a collision-limit estimate on r2SCAN-D4//PBE0-D3(BJ) run on gas-phase reaction AsHMe2 → AsMe2 + H (remark: not checked against measurements) finished: upper-limit estimate of log10(k∞ / s⁻¹) at T = 200 °C = -15.9, upper-limit estimate of log10(k∞ / s⁻¹) at T = 300 °C = -10.2, upper-limit estimate of log10(k∞ / s⁻¹) at T = 400 °C = -6.2
a collision-limit estimate on ωB97M(2)//PBE0-D3(BJ) run on gas-phase reaction RuCp(dmpd) → RuCp + dmpd, dmpd: 2,4-dimethylpentadienyl (remark: not checked against measurements; far from the other functionals) finished: upper-limit estimate of log10(k∞ / s⁻¹) at T = 200 °C = -40.4, upper-limit estimate of log10(k∞ / s⁻¹) at T = 300 °C = -29.7, upper-limit estimate of log10(k∞ / s⁻¹) at T = 400 °C = -22.2
a collision-limit estimate on PBE0-D3(BJ) run on gas-phase reaction RuCpEt(CO)2 → RuEt(CO)2 + Cp (remark: not checked against measurements) finished: upper-limit estimate of log10(k∞ / s⁻¹) at T = 200 °C = -18.9, upper-limit estimate of log10(k∞ / s⁻¹) at T = 300 °C = -12.0, upper-limit estimate of log10(k∞ / s⁻¹) at T = 400 °C = -7.2
a collision-limit estimate on PBE0-D3(BJ) run on gas-phase reaction AlMe2(OiPr) → AlMe2 + OiPr (remark: not checked against measurements) finished: upper-limit estimate of log10(k∞ / s⁻¹) at T = 200 °C = -32.3, upper-limit estimate of log10(k∞ / s⁻¹) at T = 300 °C = -23.3, upper-limit estimate of log10(k∞ / s⁻¹) at T = 400 °C = -17.0
a collision-limit estimate on PBE0-D3(BJ) run on gas-phase reaction MoEtCl5 → MoCl5 + Et (remark: not checked against measurements; at the collision or kT/h limit) finished: upper-limit estimate of log10(k∞ / s⁻¹) at T = 200 °C = 13.0
a collision-limit estimate on ωB97M(2)//PBE0-D3(BJ) run on gas-phase reaction Ir(iPr-amd)3 → Ir(iPr-amd)2 + iPr-amd, iPr-amd: N,N'-diisopropylacetamidinato (remark: not checked against measurements) finished: upper-limit estimate of log10(k∞ / s⁻¹) at T = 200 °C = -12.7, upper-limit estimate of log10(k∞ / s⁻¹) at T = 300 °C = -6.5, upper-limit estimate of log10(k∞ / s⁻¹) at T = 400 °C = -2.1
a collision-limit estimate on CCSD(T)//PBE0-D3(BJ) run on gas-phase reaction [Sc(NH2)3]2 → 2 Sc(NH2)3 (remark: not checked against measurements) finished: upper-limit estimate of log10(k∞ / s⁻¹) at T = 200 °C = -12.6, upper-limit estimate of log10(k∞ / s⁻¹) at T = 300 °C = -7.2, upper-limit estimate of log10(k∞ / s⁻¹) at T = 400 °C = -3.4
a collision-limit estimate on ωB97M-V//PBE0-D3(BJ) run on gas-phase reaction AgCl(CNMe) → AgCl + CNMe, CNMe: methyl isocyanide (remark: not checked against measurements) finished: upper-limit estimate of log10(k∞ / s⁻¹) at T = 200 °C = 1.6, upper-limit estimate of log10(k∞ / s⁻¹) at T = 300 °C = 4.4, upper-limit estimate of log10(k∞ / s⁻¹) at T = 400 °C = 6.3
a collision-limit estimate on PBE0-D3(BJ) run on gas-phase reaction RhH(PF3)4 → Rh(PF3)4 + H (remark: not checked against measurements) finished: upper-limit estimate of log10(k∞ / s⁻¹) at T = 200 °C = -15.7, upper-limit estimate of log10(k∞ / s⁻¹) at T = 300 °C = -9.8, upper-limit estimate of log10(k∞ / s⁻¹) at T = 400 °C = -5.7
a collision-limit estimate on r2SCAN-D4//PBE0-D3(BJ) run on gas-phase reaction Sc(OEt)3 → Sc(OEt)2 + OEt (remark: not checked against measurements) finished: upper-limit estimate of log10(k∞ / s⁻¹) at T = 200 °C = -31.0, upper-limit estimate of log10(k∞ / s⁻¹) at T = 300 °C = -22.3, upper-limit estimate of log10(k∞ / s⁻¹) at T = 400 °C = -16.2
a collision-limit estimate on CCSD(T)//PBE0-D3(BJ) run on gas-phase reaction TiF4(py) → TiF4 + pyridine, py: pyridine (remark: not checked against measurements) finished: upper-limit estimate of log10(k∞ / s⁻¹) at T = 200 °C = 7.6, upper-limit estimate of log10(k∞ / s⁻¹) at T = 300 °C = 9.3, upper-limit estimate of log10(k∞ / s⁻¹) at T = 400 °C = 10.6
a collision-limit estimate on r2SCAN-D4//PBE0-D3(BJ) run on gas-phase reaction Si(NCO)(NMe2)3 → Si(NMe2)3 + NCO (remark: not checked against measurements) finished: upper-limit estimate of log10(k∞ / s⁻¹) at T = 200 °C = -36.3, upper-limit estimate of log10(k∞ / s⁻¹) at T = 300 °C = -26.6, upper-limit estimate of log10(k∞ / s⁻¹) at T = 400 °C = -19.8
a collision-limit estimate on r2SCAN-D4//PBE0-D3(BJ) run on the gas-phase reaction Ge(nacnac)2 → Ge(nacnac) + nacnac, nacnac: N,N'-dimethyl-2,4-pentanediiminato (remark: not checked against measurements; a ground state's spin is unsure) finished: upper-limit estimate of log10(k∞ / s⁻¹) at T = 200 °C = 7.7, upper-limit estimate of log10(k∞ / s⁻¹) at T = 300 °C = 10.1, upper-limit estimate of log10(k∞ / s⁻¹) at T = 400 °C = 11.8
a collision-limit estimate on ωB97M(2)//PBE0-D3(BJ) run on gas-phase reaction SnH3(NH2) → SnH3 + NH2 (remark: not checked against measurements) finished: upper-limit estimate of log10(k∞ / s⁻¹) at T = 200 °C = -17.2, upper-limit estimate of log10(k∞ / s⁻¹) at T = 300 °C = -11.2, upper-limit estimate of log10(k∞ / s⁻¹) at T = 400 °C = -6.9
a collision-limit estimate on PBE0-D3(BJ) run on gas-phase reaction Fe(dmp)2 → Fe(dmp) + dmp, dmp: 3-dimethylaminopropyl (remark: not checked against measurements; a ground state's spin is unsure) finished: upper-limit estimate of log10(k∞ / s⁻¹) at T = 200 °C = -14.0, upper-limit estimate of log10(k∞ / s⁻¹) at T = 300 °C = -7.8, upper-limit estimate of log10(k∞ / s⁻¹) at T = 400 °C = -3.5
a collision-limit estimate on ωB97M-V//PBE0-D3(BJ) run on gas-phase reaction ReCp(CO)2(NCMe) → ReCp(CO)(NCMe) + CO, NCMe: acetonitrile (remark: not checked against measurements; a ground state's spin is unsure) finished: upper-limit estimate of log10(k∞ / s⁻¹) at T = 200 °C = -11.5, upper-limit estimate of log10(k∞ / s⁻¹) at T = 300 °C = -6.3, upper-limit estimate of log10(k∞ / s⁻¹) at T = 400 °C = -2.7